Relaxed structures from a DFT study of Zr on Si's site near the interface of Hf0.5Zr0.5O2/SiO2 on Si(001)

They can include metastable forms and reference structures, such as a clean host or a free molecule. Learned potentials proposed many of the starting structures, and made any amorphous part.

A periodic cell (H4Hf17O130Si121Zr17), relaxed in r2SCAN:
289
Lattice="10.8885 0 0 0 10.8885 0 1.0861 -0.355 38.0228" pbc="T T T"
O 2.866 2.758 0.147
O 8.337 8.148 0.192
Si 4.04 3.89 0.278
Si 9.479 9.305 0.252
Si 1.611 1.754 0.432
Si 2.014 7.086 0.39
Si 4.121 9.417 0.423
Si 7.216 7.01 0.494
Si 7.538 1.829 0.594
Si 9.208 3.608 0.62
Si 0.256 8.188 1.547
Si 2.848 0.079 1.625
Si 5.688 2.817 1.649
Si 8.51 0.046 1.727
Si 3.044 5.495 1.723
Si 5.652 8.227 1.749
Si 8.325 5.42 1.794
Si 0.124 2.791 1.869
Si 4.292 1.411 2.98
Si 9.8 6.828 3
Si 1.547 9.562 3.008
Si 1.582 4.188 3.079
Si 4.361 6.833 3.132
Si 7.053 9.603 3.055
Si 9.806 1.322 3.207
Si 6.943 4.137 3.158
Si 5.647 0.058 4.389
Si 8.364 2.736 4.444
Si 2.948 2.768 4.384
Si 0.23 5.521 4.444
Si 2.929 8.216 4.392
Si 8.42 8.195 4.377
Si 0.277 -0.024 4.507
Si 5.663 5.496 4.54
Si 1.625 1.402 5.799
Si 6.997 1.393 5.79
Si 4.269 4.11 5.81
Si 9.749 4.121 5.78
Si 1.583 6.874 5.79
Si 7.074 6.864 5.813
Si 9.751 9.525 5.805
Si 4.301 9.572 5.769
Si 8.376 0.025 7.122
Si 0.228 2.756 7.139
Si 5.652 2.757 7.148
Si 2.924 5.498 7.143
Si 5.676 8.218 7.145
Si 2.968 0.044 7.17
Si 8.407 5.476 7.172
Si 0.22 8.185 7.173
Si 4.329 1.406 8.535
Si 9.731 1.388 8.486
Si 1.575 4.142 8.502
Si 7.014 4.109 8.508
Si 4.308 6.836 8.501
Si 9.758 6.833 8.548
Si 1.584 9.555 8.51
Si 7.041 9.574 8.514
Si 11.069 0.004 9.841
Si 2.967 2.809 9.848
Si 5.707 0.05 9.881
Si 8.36 2.732 9.863
Si 5.661 5.471 9.873
Si 11.11 5.467 9.897
Si 2.963 8.204 9.868
Si 8.38 8.202 9.889
Si 1.574 1.405 11.088
Si 9.696 4.107 11.21
Si 1.596 6.844 11.232
Si 7.001 6.841 11.236
Si 4.365 9.56 11.21
Si 7.039 1.383 11.301
Si 4.329 4.128 11.286
Si 9.717 9.561 11.281
Si 2.977 0.108 12.416
Si 11.071 2.678 12.45
Si 2.974 5.536 12.62
Si 8.349 5.484 12.59
Si 5.69 8.205 12.645
Si 11.119 8.196 12.594
Si 8.339 -0.016 12.713
Si 5.688 2.751 12.673
Si 1.54 4.062 13.729
Si 1.678 9.629 13.762
Si 4.29 1.331 13.948
Si 9.795 1.347 13.947
Si 9.742 6.837 13.95
Si 7.022 4.144 14.046
Si 4.263 6.939 14.062
Si 7.009 9.505 14.172
Si 2.633 2.534 15.082
Si 10.948 5.205 15.091
Si 0.567 0.203 15.183
Si 8.737 2.992 15.207
Si 3.286 8.79 15.238
Si 5.855 5.786 15.33
Si 5.101 10.42 15.261
Si 8.245 7.868 15.475
O 1.577 1.409 15.631
O 9.856 4.105 15.701
O 7.065 6.786 15.787
H 0.854 5.835 16.17
O 3.068 3.346 16.422
O 8.176 2.218 16.534
O 11.206 10.263 16.582
H 5.375 -0.035 16.662
O 5.109 5.43 16.736
O 2.49 8.656 16.7
O 8.915 8.129 16.961
Si 1.289 9.372 17.551
O 6.475 3.584 17.919
Si 7.856 2.746 18.03
Si 2.589 3.399 17.966
O 10.025 5.935 17.983
O 1.064 3.995 18.073
Si 5.305 4.677 18.143
Si 9.784 7.526 18.202
O 11.225 8.261 18.244
O 9.224 3.496 18.525
O 2.668 1.917 18.582
Si 10.502 4.521 18.641
O 3.819 4.23 18.654
O 1.981 10.27 18.706
O 7.445 1.528 18.984
O 5.922 5.611 19.314
Si 2.068 0.772 19.535
O 8.994 7.752 19.631
O 11.449 1.27 19.904
O 6.643 10.1 19.987
O 10.744 4.786 20.211
Si 7.521 0.566 20.266
O 9.115 0.259 20.443
Si 6.376 5.229 20.825
O 2.936 0.601 20.883
Si 10.377 1.032 21.064
O 7.83 4.585 21.079
Si 9.202 8.021 21.223
Hf 5.995 8.831 21.328
O 5.299 4.174 21.464
O 6.367 6.7 21.53
O 10.4 8.97 21.544
O 7.074 1.234 21.658
O 3.273 5.763 21.697
Zr 9.731 4.489 21.822
O 10.025 2.423 21.894
O 4.147 8.248 21.929
O 7.867 8.619 22.047
O 9.342 6.627 22.098
O 2.861 3.151 22.188
Si 3.904 4.369 22.226
O 1.553 7.677 22.184
O 11.017 0.288 22.359
Si 3.025 7.185 22.41
O 5.384 10.306 22.588
Hf 3.155 1.048 22.794
Zr 0.686 9.226 23.135
O 11.308 4.801 23.164
O 2.573 9.978 23.301
Zr 7.593 6.661 23.37
Hf 6.579 0.876 23.55
O 4.891 1.96 23.603
O 1.595 1.816 23.755
O 6.468 5.028 23.848
O 3.849 4.595 23.886
Hf 10.431 1.555 23.961
O 8.412 1.984 24.02
O 8.866 4.885 23.958
O 3.348 7.197 24.081
O 5.881 7.628 24.097
Hf 1.854 3.827 24.198
Zr 4.437 9.21 24.159
O 11.481 7.835 24.713
Zr 10.44 6.024 24.779
O 8.736 7.468 24.847
O 10.612 10.638 24.782
O 6.276 10.164 24.883
Hf 5.039 5.934 25.023
O 3.726 0.32 25.107
Zr 7.521 3.626 25.059
O 10.986 3.077 25.286
O 1.403 5.468 25.493
O 6.579 1.685 25.568
Zr 4.537 2.22 25.779
O 2.691 3.014 25.941
O 5.591 4.032 25.968
Hf 2.158 7.308 26.06
O 3.704 8.76 26.074
O 6.724 6.263 26.36
O 3.774 6.03 26.557
O 8.628 9.727 26.611
O 9.801 5.988 26.662
Zr 6.831 -0.243 26.775
Hf 8.309 7.567 26.849
Hf 10.534 10.43 26.819
O 1.46 0.773 26.92
O 1.267 9.114 26.93
O 8.001 3.729 26.964
Zr 3.035 10.465 26.97
O 9.928 1.457 27.106
Hf 0.909 2.708 27.185
O 4.705 0.89 27.395
O 6.424 8.805 27.516
Zr 6.495 4.917 27.945
O 1.893 6.844 28.083
O 9.967 7.9 28.122
O 7.281 1.128 28.242
O 10.39 3.904 28.273
O 2.224 3.699 28.393
Hf 8.87 2.494 28.457
O 4.897 3.634 28.488
Zr 3.345 5.418 28.555
O 8.043 6.138 28.609
Hf 9.983 5.851 28.835
O 5.197 6.386 28.907
O 10.578 10.322 28.928
Zr 0.837 8.491 29.049
O 2.797 9.658 28.955
Zr 5.596 1.847 29.278
Hf 5.715 8.353 29.366
O 0.858 1.8 29.451
O 7.295 3.484 29.465
O 5.381 10.486 29.671
O 3.704 1.476 29.981
O 11.154 6.9 30.181
O 7.431 8.339 30.16
Hf 2.305 2.916 30.299
O 9.226 1.874 30.37
O 2.864 5.054 30.434
Zr 10.788 0.44 30.637
Hf 3.602 10.346 30.613
O 9.593 4.687 30.848
O 4.479 8.503 30.993
O 0.886 9.374 30.963
O 5.876 2.444 31.337
Zr 7.921 3.366 31.465
O 1.885 0.839 31.714
O 1.053 3.613 31.765
Zr 7.843 8.682 32.014
O 3.531 3.339 32.107
Si 10.634 4.51 32.074
O 7.03 5.03 32.119
O 9.297 10.574 32.118
Hf 11.33 7.832 32.246
O 2.501 7.189 32.312
O 9.384 7.591 32.283
Si 4.836 2.546 32.592
Zr 2.609 5.158 32.588
O 6.835 10.34 32.618
O 11.364 5.789 32.712
O 7.906 1.942 32.821
O 3.161 9.808 32.782
Si 8.089 0.378 33.027
O 4.223 1.086 32.973
O 6.344 7.608 32.973
Si 2.709 0.45 33.085
O 4.692 5.876 33.085
Hf 4.146 7.979 33.067
O 9.802 3.682 33.219
Si 6.338 5.956 33.227
O 5.436 3.284 33.92
O 11.219 8.786 33.998
O 1.908 0.776 34.419
O 8.292 0.173 34.641
O 2.444 5.206 34.553
O 7.235 5.806 34.586
Si 10.017 3.506 34.866
O 3.44 7.631 34.906
O 11.531 2.905 35.188
O 9.259 7.526 35.301
O 3.497 2.531 35.419
O 8.816 2.598 35.427
O 9.696 4.982 35.433
Si 10.766 8.195 35.425
Si 1.964 1.958 35.543
Si 5.118 2.816 35.466
Si 2.45 6.488 35.538
Si 8.512 6.103 35.562
Si 7.848 1.317 35.694
O 6.231 1.621 35.657
O 11.83 7.033 35.789
O 5.423 3.855 36.691
O 10.816 9.27 36.676
O 1.88 1.274 37.012
O 2.856 5.938 37.014
O 7.866 6.065 37.054
O 8.2 0.806 37.174
H 5.855 9.635 37.235
H 10.793 3.666 37.318
O 4.126 7.925 37.97

A periodic cell (H4Hf17O130Si121Zr17, charge -1, net moment 1 μB), relaxed in r2SCAN:
289
Lattice="10.8885 0 0 0 10.8885 0 1.0861 -0.355 38.0228" pbc="T T T"
O 2.854 2.757 0.159
O 8.307 8.119 0.197
Si 4.027 3.888 0.327
Si 9.438 9.288 0.275
Si 1.988 7.071 0.42
Si 4.097 9.396 0.45
Si 1.599 1.759 0.471
Si 7.184 6.994 0.543
Si 7.504 1.808 0.589
Si 9.18 3.584 0.64
Si 2.825 0.067 1.642
Si 0.227 8.177 1.562
Si 8.474 0.034 1.739
Si 5.671 2.8 1.672
Si 8.302 5.398 1.819
Si 3.016 5.486 1.759
Si 5.624 8.216 1.786
Si 0.098 2.78 1.898
Si 4.27 1.397 3.001
Si 9.776 6.813 3.019
Si 1.52 9.55 3.024
Si 1.555 4.176 3.11
Si 7.03 9.592 3.082
Si 9.778 1.302 3.225
Si 6.922 4.117 3.183
Si 4.334 6.821 3.166
Si 5.624 0.047 4.409
Si 2.925 2.752 4.399
Si 2.9 8.208 4.407
Si 8.399 8.179 4.392
Si 0.253 -0.04 4.519
Si 8.341 2.718 4.455
Si 0.204 5.512 4.464
Si 5.639 5.479 4.557
Si 1.604 1.385 5.811
Si 6.978 1.38 5.804
Si 4.248 4.091 5.825
Si 9.724 4.104 5.792
Si 7.054 6.848 5.826
Si 1.563 6.863 5.805
Si 9.732 9.507 5.819
Si 4.276 9.558 5.783
Si 8.358 0.009 7.122
Si 0.207 2.742 7.14
Si 2.905 5.484 7.144
Si 5.654 8.203 7.146
Si 2.946 0.029 7.175
Si 5.633 2.74 7.153
Si 8.387 5.459 7.175
Si 11.09 8.17 7.181
Si 4.311 1.389 8.538
Si 9.711 1.373 8.485
Si 1.556 4.127 8.499
Si 6.994 4.093 8.51
Si 4.288 6.821 8.502
Si 9.739 6.816 8.55
Si 1.567 9.538 8.515
Si 7.023 9.558 8.51
Si 11.049 -0.009 9.83
Si 2.949 2.796 9.833
Si 5.69 0.03 9.872
Si 8.343 2.717 9.853
Si 5.642 5.457 9.862
Si 11.094 5.451 9.887
Si 2.948 8.188 9.861
Si 8.362 8.189 9.875
Si 1.559 1.39 11.07
Si 9.68 4.092 11.197
Si 1.581 6.828 11.221
Si 6.987 6.827 11.22
Si 4.355 9.536 11.203
Si 7.025 1.365 11.288
Si 4.312 4.111 11.271
Si 9.698 9.547 11.267
Si 2.966 0.093 12.385
Si 11.055 2.66 12.421
Si 5.672 2.735 12.646
Si 2.961 5.518 12.6
Si 8.339 5.474 12.56
Si 5.679 8.182 12.63
Si 11.102 8.183 12.573
Si 8.325 -0.033 12.695
Si 1.521 4.044 13.702
Si 1.669 9.615 13.731
Si 4.274 1.316 13.919
Si 9.784 1.332 13.923
Si 9.725 6.825 13.931
Si 7.014 4.132 14.007
Si 4.254 6.913 14.046
Si 6.997 9.485 14.156
Si 2.618 2.516 15.045
Si 0.559 0.189 15.149
Si 10.933 5.189 15.06
Si 8.726 2.987 15.165
Si 3.278 8.769 15.196
Si 5.082 10.402 15.228
Si 5.854 5.757 15.305
Si 8.229 7.849 15.459
O 1.565 1.394 15.618
O 9.841 4.093 15.687
O 7.05 6.767 15.782
H 0.834 5.818 16.144
O 3.063 3.334 16.386
O 8.144 2.222 16.494
H 5.348 -0.055 16.632
O 11.194 10.241 16.551
O 5.14 5.359 16.722
O 2.48 8.623 16.663
O 8.893 8.104 16.96
Si 1.28 9.34 17.502
Si 2.579 3.38 17.923
Si 7.863 2.702 18.006
O 6.46 3.51 17.996
O 1.058 3.979 18.043
O 10.011 5.911 17.979
Si 5.301 4.628 18.138
Si 9.78 7.504 18.184
O 11.223 8.234 18.213
O 2.636 1.891 18.53
O 9.223 3.463 18.504
O 3.808 4.193 18.637
Si 10.496 4.493 18.612
O 1.971 10.235 18.665
O 7.529 1.437 18.931
O 5.9 5.581 19.311
Si 2.06 0.738 19.478
O 9.03 7.73 19.64
O 11.453 1.218 19.909
O 6.671 10.052 19.974
Si 7.559 0.513 20.236
O 10.743 4.738 20.189
O 9.14 0.175 20.474
O 2.963 0.575 20.807
Si 6.38 5.197 20.809
Si 10.396 0.97 21.079
O 7.836 4.554 21.058
Si 9.241 7.979 21.231
Hf 6.021 8.803 21.326
O 5.33 4.135 21.485
O 6.38 6.66 21.53
O 7.096 1.224 21.604
O 10.436 8.917 21.594
O 3.303 5.721 21.704
Zr 9.73 4.414 21.788
O 10.034 2.361 21.896
O 4.173 8.218 21.898
O 7.895 8.567 22.043
O 9.38 6.575 22.101
O 2.873 3.127 22.167
Si 3.933 4.331 22.24
O 1.597 7.649 22.22
O 11.05 0.241 22.38
Si 3.075 7.147 22.412
O 5.37 10.311 22.542
Hf 3.197 1.02 22.698
O 11.32 4.72 23.121
Zr 0.745 9.207 23.162
O 2.638 9.99 23.321
Zr 7.618 6.626 23.354
Hf 6.599 0.872 23.495
O 4.879 1.924 23.563
O 1.655 1.742 23.75
O 3.89 4.527 23.907
O 8.891 4.824 23.931
O 6.496 5.021 23.919
Hf 10.469 1.489 23.998
O 8.449 1.926 24.033
O 3.414 7.135 24.059
O 5.921 7.612 24.091
Hf 1.87 3.764 24.176
Zr 4.497 9.198 24.166
Zr 10.497 5.99 24.666
O 11.495 7.838 24.736
O 8.788 7.392 24.823
O 6.466 10.14 24.757
O 10.629 10.59 24.858
Hf 5.05 5.943 25.05
Zr 7.561 3.589 25.067
O 3.949 0.229 25.22
O 11.025 2.988 25.3
O 1.435 5.438 25.392
O 6.569 1.69 25.536
Zr 4.531 2.273 25.759
O 2.676 3.004 25.942
O 5.632 4.063 26.042
O 3.61 8.686 25.967
Hf 2.131 7.262 26.087
O 6.698 6.435 26.478
O 3.758 6.01 26.56
O 9.937 5.953 26.606
Zr 6.864 -0.161 26.682
O 8.565 9.585 26.782
Hf 8.508 7.419 26.851
Hf 10.571 10.348 26.916
O 1.569 0.688 27.021
O 8.031 3.764 26.956
O 1.361 9.09 27.033
Zr 3.242 10.405 27.023
O 9.968 1.376 27.165
Hf 0.978 2.615 27.224
O 5.508 9.529 27.44
O 4.59 1.214 27.485
Zr 6.54 4.967 27.992
O 1.82 6.73 28.078
O 10.111 7.854 28.127
O 7.26 1.181 28.198
O 10.442 3.864 28.263
O 2.261 3.681 28.403
Hf 8.882 2.488 28.464
O 4.924 3.831 28.624
Zr 3.395 5.387 28.565
O 8.219 6.06 28.596
Hf 10.168 5.813 28.843
O 5.155 6.522 28.867
O 3.114 9.481 29.033
O 10.654 10.267 28.996
Zr 0.959 8.481 29.094
Hf 5.365 8.522 29.191
Zr 5.594 1.884 29.309
O 0.892 1.846 29.494
O 7.322 3.499 29.473
O 7.218 8.437 29.655
O 5.407 -0.146 29.909
O 3.669 1.56 30.03
O 11.242 6.916 30.235
Hf 2.307 2.99 30.345
O 9.232 1.891 30.357
O 2.848 5.099 30.45
Zr 10.888 0.493 30.708
Hf 3.619 10.47 30.731
O 9.616 4.727 30.845
O 1.098 9.419 30.979
O 4.704 8.649 31.132
O 5.859 2.585 31.37
Zr 7.926 3.383 31.482
Zr 7.512 8.501 31.623
O 1.958 0.897 31.777
O 1.052 3.718 31.826
O 9.321 8.006 31.89
Si 10.609 4.583 32.115
O 7.062 5.125 32.126
O 3.501 3.395 32.178
Hf 11.283 7.922 32.224
O 7.41 10.331 32.193
O 2.499 7.256 32.3
O 9.902 0.233 32.449
Si 4.837 2.635 32.633
Zr 2.574 5.223 32.605
O 7.881 1.951 32.812
O 11.257 5.908 32.752
O 3.212 9.864 32.871
Si 8.397 0.44 33.008
O 4.271 1.141 33.003
O 4.658 5.885 33.108
O 6.317 7.611 33.067
Hf 4.123 7.993 33.131
Si 2.75 0.508 33.164
O 9.769 3.733 33.234
Si 6.306 5.947 33.28
O 5.433 3.362 33.968
O 11.125 8.745 34.014
O 1.931 0.803 34.482
O 8.172 0.132 34.603
O 2.376 5.241 34.558
O 7.173 5.757 34.646
Si 9.986 3.493 34.881
O 3.391 7.64 34.948
O 11.511 2.925 35.197
O 9.202 7.476 35.305
O 8.806 2.531 35.384
O 3.476 2.595 35.441
Si 5.102 2.859 35.507
O 9.63 4.942 35.492
Si 10.691 8.17 35.456
Si 1.951 2.003 35.589
Si 8.451 6.068 35.619
Si 2.396 6.497 35.579
Si 7.795 1.286 35.677
O 6.187 1.635 35.659
O 11.778 7.035 35.833
O 5.42 3.874 36.739
O 10.741 9.26 36.686
O 1.862 1.31 37.045
O 2.817 5.925 37.036
O 7.808 6.049 37.104
O 8.156 0.791 37.159
H 10.77 3.645 37.34
H 5.833 9.607 37.258
O 4.105 7.902 37.984

A periodic cell (H4Hf17O130Si121Zr17), relaxed in r2SCAN:
289
Lattice="10.8885 0 0 0 10.8885 0 1.0861 -0.355 38.0228" pbc="T T T"
O 2.859 2.775 0.172
O 8.327 8.159 0.191
Si 4.037 3.903 0.298
Si 9.466 9.319 0.252
Si 2.002 7.102 0.398
Si 4.109 9.434 0.43
Si 1.599 1.78 0.462
Si 7.196 7.03 0.489
Si 7.524 1.836 0.587
Si 9.196 3.616 0.626
Si 2.835 0.093 1.633
Si 0.241 8.201 1.55
Si 8.497 0.058 1.727
Si 5.681 2.823 1.657
Si 3.032 5.51 1.732
Si 8.306 5.433 1.787
Si 5.64 8.244 1.756
Si 0.107 2.811 1.891
Si 4.282 1.42 2.987
Si 9.784 6.837 2.997
Si 1.535 9.572 3.012
Si 1.572 4.205 3.091
Si 4.351 6.845 3.138
Si 7.044 9.614 3.059
Si 9.791 1.329 3.214
Si 6.936 4.146 3.16
Si 5.637 0.066 4.394
Si 8.352 2.745 4.448
Si 2.937 2.776 4.388
Si 0.215 5.534 4.447
Si 2.917 8.225 4.395
Si 8.409 8.202 4.378
Si 0.265 -0.017 4.511
Si 5.652 5.503 4.54
Si 1.616 1.407 5.8
Si 6.987 1.4 5.792
Si 4.26 4.116 5.811
Si 9.739 4.127 5.781
Si 1.573 6.882 5.792
Si 7.064 6.869 5.813
Si 9.741 9.53 5.807
Si 4.291 9.577 5.771
Si 8.366 0.029 7.121
Si 0.218 2.76 7.139
Si 5.641 2.761 7.149
Si 2.914 5.503 7.141
Si 5.666 8.221 7.145
Si 2.957 0.048 7.17
Si 8.397 5.48 7.172
Si 0.21 8.19 7.175
Si 4.321 1.406 8.534
Si 9.722 1.389 8.484
Si 1.567 4.143 8.499
Si 7.005 4.111 8.508
Si 4.299 6.837 8.5
Si 9.75 6.834 8.546
Si 1.576 9.557 8.51
Si 7.033 9.575 8.51
Si 11.059 0.004 9.839
Si 2.958 2.809 9.843
Si 5.698 0.047 9.878
Si 8.351 2.731 9.861
Si 5.652 5.471 9.871
Si 11.102 5.466 9.893
Si 2.954 8.203 9.867
Si 8.371 8.203 9.884
Si 1.567 1.404 11.081
Si 9.688 4.105 11.204
Si 1.588 6.841 11.229
Si 6.995 6.84 11.231
Si 4.36 9.553 11.208
Si 7.032 1.378 11.296
Si 4.321 4.125 11.28
Si 9.708 9.558 11.277
Si 2.972 0.104 12.406
Si 11.062 2.673 12.441
Si 2.966 5.529 12.614
Si 8.345 5.484 12.582
Si 5.685 8.197 12.645
Si 11.109 8.191 12.589
Si 8.33 -0.022 12.709
Si 5.679 2.745 12.665
Si 1.53 4.054 13.72
Si 1.676 9.622 13.748
Si 4.284 1.322 13.939
Si 9.791 1.338 13.937
Si 9.735 6.832 13.949
Si 7.02 4.138 14.029
Si 4.261 6.922 14.058
Si 7.003 9.497 14.173
Si 2.624 2.522 15.067
Si 10.942 5.196 15.085
Si 0.562 0.19 15.171
Si 8.73 2.985 15.189
Si 3.282 8.773 15.219
Si 5.854 5.765 15.327
Si 5.091 10.41 15.256
Si 8.236 7.856 15.478
O 1.569 1.398 15.623
O 9.848 4.096 15.692
O 7.053 6.775 15.785
H 0.847 5.824 16.165
O 3.065 3.34 16.402
O 8.155 2.209 16.507
O 11.198 10.238 16.563
H 5.357 -0.044 16.658
O 5.127 5.379 16.735
O 2.478 8.621 16.674
O 8.901 8.105 16.969
Si 1.28 9.338 17.524
Si 2.58 3.377 17.944
Si 7.857 2.7 18.018
O 6.46 3.519 17.96
O 1.056 3.971 18.049
O 10.016 5.904 17.976
Si 5.3 4.63 18.146
Si 9.782 7.494 18.199
O 11.223 8.229 18.224
O 2.647 1.885 18.537
O 9.22 3.46 18.506
O 3.809 4.195 18.647
Si 10.495 4.488 18.625
O 1.98 10.234 18.674
O 7.497 1.449 18.947
O 5.91 5.572 19.316
Si 2.07 0.736 19.494
O 9.016 7.712 19.64
O 0.572 1.22 19.908
O 6.67 10.04 19.969
Si 7.556 0.5 20.239
O 10.742 4.735 20.197
O 9.144 0.174 20.44
O 2.969 0.565 20.82
Si 6.381 5.183 20.817
Si 10.394 0.96 21.069
O 7.835 4.532 21.053
Si 9.232 7.963 21.234
Hf 6.02 8.792 21.328
O 5.329 4.118 21.482
O 6.384 6.646 21.534
O 7.109 1.193 21.619
O 10.434 8.9 21.571
O 3.304 5.7 21.705
Zr 9.723 4.401 21.798
O 10.028 2.347 21.892
O 4.176 8.198 21.9
O 7.892 8.559 22.047
O 9.37 6.559 22.1
O 2.874 3.107 22.174
Si 3.933 4.311 22.244
O 1.599 7.633 22.198
O 11.041 0.224 22.368
Si 3.073 7.129 22.408
O 5.366 10.295 22.545
Hf 3.2 0.999 22.72
O 11.319 4.704 23.121
Zr 0.739 9.182 23.145
O 2.629 9.964 23.314
Zr 7.612 6.609 23.362
Hf 6.595 0.849 23.508
O 4.889 1.917 23.564
O 1.645 1.723 23.749
O 3.887 4.51 23.91
O 8.886 4.805 23.933
O 6.492 4.998 23.917
Hf 10.457 1.48 23.982
O 8.438 1.919 24.032
O 3.406 7.119 24.058
O 5.916 7.592 24.096
Hf 1.868 3.746 24.176
Zr 4.487 9.177 24.164
Zr 10.497 5.965 24.672
O 11.494 7.808 24.713
O 8.796 7.374 24.82
O 6.447 10.116 24.77
O 10.599 10.57 24.83
Zr 7.551 3.572 25.073
Hf 5.046 5.921 25.052
O 3.93 0.223 25.194
O 11.015 2.978 25.292
O 1.437 5.417 25.397
O 6.568 1.666 25.548
Zr 4.526 2.252 25.76
O 2.67 2.98 25.941
O 5.625 4.038 26.046
O 3.608 8.679 25.969
Hf 2.134 7.246 26.075
O 6.706 6.398 26.466
O 9.935 5.927 26.612
O 3.762 5.993 26.564
Zr 6.856 -0.199 26.693
Hf 8.51 7.387 26.841
O 8.56 9.554 26.78
Hf 10.556 10.337 26.871
O 1.534 0.671 26.985
O 8.027 3.749 26.959
O 1.319 9.066 26.993
Zr 3.206 10.392 27.012
O 9.938 1.361 27.14
Hf 0.96 2.603 27.215
O 4.566 1.178 27.48
O 5.537 9.473 27.478
Zr 6.525 4.96 28.007
O 1.843 6.74 28.071
O 10.091 7.819 28.146
O 7.235 1.145 28.219
O 10.423 3.838 28.271
Hf 8.86 2.469 28.442
O 2.235 3.676 28.4
O 4.91 3.81 28.634
Zr 3.397 5.385 28.577
O 8.196 6.058 28.605
Hf 10.142 5.788 28.872
O 5.183 6.513 28.877
O 3.004 9.531 28.986
O 10.617 10.253 28.971
Zr 0.947 8.453 29.072
Zr 5.557 1.847 29.316
Hf 5.436 8.524 29.268
O 0.868 1.781 29.479
O 7.315 3.478 29.468
O 7.272 8.509 29.815
O 5.343 -0.19 29.912
O 3.632 1.547 30.042
O 11.255 6.889 30.23
Hf 2.267 2.973 30.331
O 9.236 1.87 30.35
O 2.801 5.103 30.439
Zr 10.797 0.433 30.65
Hf 3.52 10.441 30.709
O 9.636 4.699 30.846
O 1.043 9.398 30.964
O 4.488 8.603 31.052
O 5.875 2.493 31.371
Zr 7.934 3.349 31.462
Zr 7.76 8.728 31.717
O 1.85 0.869 31.796
O 1.056 3.67 31.843
O 9.352 7.727 32.034
O 3.537 3.413 32.112
Si 10.628 4.56 32.119
O 7.057 5.027 32.106
O 9.316 10.583 32.074
Hf 11.312 7.879 32.234
O 2.506 7.243 32.341
Si 4.826 2.604 32.61
Zr 2.606 5.216 32.601
O 6.863 10.314 32.57
O 7.93 1.912 32.804
O 11.318 5.86 32.763
O 6.394 7.623 32.831
O 3.168 9.858 32.86
Si 8.109 0.344 33.016
O 4.192 1.153 33.006
O 4.713 5.926 33.078
Hf 4.17 8.015 33.075
Si 2.692 0.492 33.16
O 9.773 3.722 33.237
Si 6.366 5.995 33.175
O 5.426 3.328 33.946
O 11.161 8.824 33.983
O 1.887 0.803 34.49
O 8.273 0.163 34.636
O 2.45 5.244 34.561
O 7.226 5.868 34.56
Si 9.993 3.529 34.883
O 3.47 7.661 34.924
O 11.515 2.95 35.208
O 9.257 7.541 35.296
O 3.483 2.57 35.45
O 8.803 2.594 35.421
Si 10.751 8.226 35.42
Si 5.11 2.84 35.482
O 9.658 4.996 35.464
Si 2.461 6.53 35.542
Si 1.947 2.008 35.584
Si 8.488 6.135 35.56
Si 7.832 1.316 35.684
O 6.216 1.632 35.651
O 11.841 7.085 35.771
O 5.428 3.865 36.714
O 10.798 9.293 36.677
O 2.838 5.962 37.02
O 7.827 6.108 37.046
O 1.853 1.328 37.051
O 8.184 0.812 37.168
H 5.843 9.651 37.242
H 10.793 3.674 37.328
O 4.115 7.94 37.982
